We ran r²SCAN on intermetallic Li₂MgBi in F4̄3m and found that its heat of formation is -0.3 eV per atom.
We ran r2SCAN+rVV10 on sodium strontium copper arsenide (NaSr₂Cu₃As₃) in P6̄2m and found that its heat of formation is -0.7 eV per atom.
When rubidium potassium iron fluoride (Rb₂KFeF₅) in Ima2 is calculated with r2SCAN+U, the heat of formation is -2.8 eV per atom.
We ran r²SCAN on barium gold silicide (BaAuSi) in P6₃/mmc and found that its heat of formation is -0.7 eV per atom.
We ran r²SCAN on cesium potassium scandium fluoride (Cs₂KScF₆) in Fm3̄m and found that its heat of formation is -3.6 eV per atom.
We ran HSE on BaAgSF in P4/nmm and found that its heat of formation is -2.2 eV per atom.
When RbLi₂AsS₄ in I4̄2m is calculated with r2SCAN+rVV10, the heat of formation is -1.0 eV per atom.
We ran r²SCAN on intermetallic TiCo₂Pd in P4/mmm and found that its heat of formation is -0.3 eV per atom.